Calculated properties

[PBE0-D3(BJ)] gas-phase reaction Al(N(CH3)2)2(EtCp) → Al(N(CH3)2)2 + EtCp (remark: not checked against measurements): reaction enthalpy at 298 K = 305.5 kJ/mol, reaction entropy at 298 K and 1 bar = 214 J/(mol K)
[r²SCAN] amorphous oxide with a metal composition of In:Ga:Zn = 2:2:1, O atom (bonded to 3 In and 1 Zn at 2.02 to 2.35 Å), defect-free, melt-quenched sample 2 (remark: such values missed their lab check; a learned potential made the glass): quadrupole coupling C_Q of ¹⁷O = -2.36 MHz, field-gradient asymmetry η = 0.85
[ωB97X-D3(BJ)] gaseous PMe⁺, doublet, cation of: methylphosphorus: Hirshfeld charge on the P atom = 0.70 e, Hirshfeld charge on the methyl ligand = 0.30 e, Hirshfeld spin population on the P atom = 0.88, Hirshfeld spin population on the methyl ligand = 0.12
[transition-state theory on optB88-vdW//r2SCAN+rVV10] model SiOCH: methylated a-SiO2, 2.8 Si-CH3 nm⁻², 1.4 OH nm⁻², pentanenitrile adsorbed, supercell area 1.45 nm², p_gas = 10 Pa (remark: not checked against measurements; one patch of a glass that a learned potential made; the slab may have a lower form): log10 of the equilibrium fractional coverage by the intact molecule, ignoring reactions (250 °C) = -3.5